BEEF-vdW gives Ti₃Ru(110) surface in #225 (11.0 Å thin film) a net spin moment of 0.5 Bohr magnetons per atom.